## Ba$_{2}$Be$_{2}$O$_{7}$B$_{2}$ in P312
DFT-r2SCAN results
ΔH$_{f}$: -2.99 eV per atom